Formula & Space group & Functional & Result \\
\hline
NaBiMgCl6 & P-31c & r2SCAN shifted to the HSE06 gap+SOC & refractive index n (λ → ∞) 1.92; high-frequency dielectric constant ε$_∞$ 3.67; refractive index at a wavelength of 589 nm 1.99; birefringence Δn at long wavelengths 0.064; birefringence at 589 nm 0.073; constringence 16 \\
tetragonal C4H12AuN & P4/nmm, #129 & r2SCAN+rVV10 shifted to the HSE06 gap & refractive index n (λ → ∞) 1.95; high-frequency dielectric constant ε$_∞$ 3.80; refractive index at a wavelength of 589 nm 2.04; birefringence Δn at long wavelengths 0.015; birefringence at 589 nm 0.026; constringence 13 \\
Ba2Ti3Ta4O18 & P21/c & r2SCAN shifted to the HSE06 gap & refractive index n (λ → ∞) 2.13; high-frequency dielectric constant ε$_∞$ 4.55; refractive index at a wavelength of 589 nm 2.19; birefringence Δn at long wavelengths 0.052; birefringence at 589 nm 0.056; constringence 28 \\
Li$_2$HgO$_2$ & I4/mmm, No. 139 & r2SCAN shifted to the HSE06 gap & refractive index n (λ → ∞) 2.17; high-frequency dielectric constant ε$_∞$ 4.73; refractive index at a wavelength of 589 nm 2.28; birefringence Δn at long wavelengths 0.381; birefringence at 589 nm 0.432; direct-transition absorption onset at α = 1 × 10⁴ cm⁻¹ 3.35 eV \\
K$_2$UZrO$_6$ & Fm$\bar{3}$m, No. 225 & r2SCAN shifted to the HSE06 gap+SOC & refractive index n (λ → ∞) 2.02; high-frequency dielectric constant ε$_∞$ 4.07; refractive index at a wavelength of 589 nm 2.08; constringence 24; direct-transition absorption onset at α = 1 × 10⁴ cm⁻¹ 3.66 eV; computed absorption onset relative to the band gap 0.09 eV \\
NaPuCl4 & P4/mmm & r2SCAN+rVV10 shifted to the HSE06 gap & refractive index n (λ → ∞) 1.76; high-frequency dielectric constant ε$_∞$ 3.09; refractive index at a wavelength of 589 nm 1.78; birefringence Δn at long wavelengths 0.022; birefringence at 589 nm 0.027; constringence 40 \\
Hg2ZnTe3 & Cc & r2SCAN+rVV10 shifted to the HSE06 gap & refractive index n (λ → ∞) 3.26; high-frequency dielectric constant ε$_∞$ 10.6; refractive index at a wavelength of 589 nm 3.68; birefringence Δn at long wavelengths 0.035; birefringence at 589 nm 0.103; direct-transition absorption onset at α = 1 × 10⁴ cm⁻¹ 0.71 eV \\
ScHBrCl & P63mc & r2SCAN+rVV10 shifted to the HSE06 gap & refractive index n (λ → ∞) 2.19; high-frequency dielectric constant ε$_∞$ 4.78; refractive index at a wavelength of 589 nm 2.28; birefringence Δn at long wavelengths 0.139; birefringence at 589 nm 0.178; constringence 18 \\
CsTlF2 & C2/m & r2SCAN shifted to the HSE06 gap & refractive index n (λ → ∞) 1.74; high-frequency dielectric constant ε$_∞$ 3.03; refractive index at a wavelength of 589 nm 1.78; birefringence Δn at long wavelengths 0.023; birefringence at 589 nm 0.029; constringence 27 \\
YIn(PO4)2 & I-4m2 & r2SCAN shifted to the HSE06 gap & refractive index n (λ → ∞) 1.75; high-frequency dielectric constant ε$_∞$ 3.06; refractive index at a wavelength of 589 nm 1.77; birefringence Δn at long wavelengths 0.066; birefringence at 589 nm 0.067; constringence 64 \\
LiCrSi$_2$O$_6$ & C2/c, No. 15 & r2SCAN+U shifted to the HSE06 gap & refractive index n (λ → ∞) 1.73; high-frequency dielectric constant ε$_∞$ 2.99; refractive index at a wavelength of 589 nm 1.75; birefringence Δn at long wavelengths 0.007; birefringence at 589 nm 0.008; constringence 54 \\
Hg$_2$ReO$_5$ & P$\bar{1}$, No. 2 & r2SCAN+rVV10 shifted to the HSE06 gap & refractive index n (λ → ∞) 2.15; high-frequency dielectric constant ε$_∞$ 4.62; refractive index at a wavelength of 589 nm 2.25; birefringence Δn at long wavelengths 0.186; birefringence at 589 nm 0.260; direct-transition absorption onset at α = 1 × 10⁴ cm⁻¹ 2.85 eV \\
olivine-type Mg$_2$SnSe$_4$ & - & r2SCAN+rVV10 shifted to the HSE06 gap & refractive index n (λ → ∞) 2.52; high-frequency dielectric constant ε$_∞$ 6.34; refractive index at a wavelength of 589 nm 2.75; birefringence Δn at long wavelengths 0.186; birefringence at 589 nm 0.229; direct-transition absorption onset at α = 1 × 10⁴ cm⁻¹ 2.42 eV \\
CaCuO(AsO4) & P212121 & r2SCAN shifted to the HSE06 gap & refractive index n (λ → ∞) 2.14; high-frequency dielectric constant ε$_∞$ 4.58; refractive index at a wavelength of 589 nm 2.37; birefringence Δn at long wavelengths 0.335; birefringence at 589 nm 0.431; direct-transition absorption onset at α = 1 × 10⁴ cm⁻¹ 2.57 eV \\
CoAu2InO6 & C2/c & r2SCAN+U shifted to the HSE06 gap & refractive index n (λ → ∞) 2.54; high-frequency dielectric constant ε$_∞$ 6.47; refractive index at a wavelength of 589 nm 2.69; birefringence Δn at long wavelengths 0.481; birefringence at 589 nm 0.555; direct-transition absorption onset at α = 1 × 10⁴ cm⁻¹ 2.98 eV \\
Ba$_6$As$_2$NBr$_3$ & C2/m, No. 12 & r2SCAN+rVV10 shifted to the HSE06 gap & refractive index n (λ → ∞) 2.33; high-frequency dielectric constant ε$_∞$ 5.45; refractive index at a wavelength of 589 nm 2.72; birefringence Δn at long wavelengths 0.055; birefringence at 589 nm 0.220; direct-transition absorption onset at α = 1 × 10⁴ cm⁻¹ 1.91 eV \\